DFT results

As measured, Ta2O5 (orthorhombic) has a density of 8.02 g/cm³ (theoretical density). ditantalum pentoxide (Cmmm) was studied in PBEsol, where its lattice constant a equals 3.839 Å, its lattice constant b equals 13.01 Å, its lattice constant c equals 3.860 Å, its density equals 7.613 g/cm³, its mean distance to the nearest neighbour equals 1.933 Å and its shortest distance from Ta to its first shell of neighbours equals 1.900 Å. In the lab, SnS2 (P-3m1) shows a = 3.645 Å (CdI2 type (C6)) and a density of 4.5 g/cm³ (288 to 298 K). Within r2SCAN+D3(BJ), 2H-stannic sulfide is found to have a lattice constant a of 3.658 Å, a lattice constant c of 5.945 Å, a density of 4.407 g/cm³, a mean distance to the nearest neighbour of 2.569 Å, a shortest distance from Sn to its first shell of neighbours of 2.569 Å and a longest distance from Sn to its first shell of neighbours of 2.569 Å. Within PBEsol, Ag$_3$PS$_2$Te$_2$ (C2) is found to have a lowest optical phonon at the zone centre (negative if imaginary) of 33.12 cm⁻¹. Within GW (G0W0 from r2SCAN), ZnSc$_4$P$_4$S (R3m) is found to have a calculated band gap of 2.30 eV. Within BLYP, Mo$_2$RuNi (Cmmm) is found to have an energy of formation of 0.01 eV per atom. MgCdSnSe$_2$S (Cm) was studied in mBEEF (remark: doubtful: it includes the strain energy of another functional's geometry), where its energy of formation equals -0.71 eV per atom. RbAlPH (P6$_3$mc) (biaxially strained by +3% in the (0001) plane, cell otherwise fixed) was studied in TASK, where its calculated smallest direct gap equals 3.685 eV. AgZrZnSn (Pmmm) (lattice fixed to that of MgZrZnSn) was studied in PBEsol, where its electron-phonon coupling constant λ equals 0.290 and its electrons' mean free path at 300 K equals 10.18 nm. Within GAM, Pd$_5$AgTe (P4/mmm) is found to have a volume of 18.3 Å³ per atom. Within HSE06, SrCaSc2As2O2 (Pm) is found to have an energy of formation of -2.28 eV per atom. GaGeSb (R-3m) was studied in PBEsol (remark: without LO-TO splitting), where its top optical phonon equals 247 cm⁻¹. Within r²SCAN, Mn2CoGa (F-43m) (remark: doubtful: the run may have ended in a false, metastable or unconverged electronic or spin state) is found to have a density of states within about 0.2 eV of the Fermi level of 0.252 states/eV per atom, a mean Fermi velocity of 6.705 10⁵ m/s, a spin polarisation near the Fermi level of 67.99 % and a largest spin moment on one atom of 3.675 μB.